{"compound": "bare (111)-oriented nickel surface", "system": "ordered monolayer of the amine C10H6F17N (R-NH2 → RNH2*, R = 1H,1H,2H,2H-perfluorodecyl), Γ = 2.4 molecules nm⁻², 1/cell", "method": "BEEF-vdW on rev-vdW-DF2 geometries", "remark": "not checked against measurements; uncertain by about 0.2 μB", "adsorbate-induced shift in the spin moment of the FM slab [μB per molecule]": -0.2}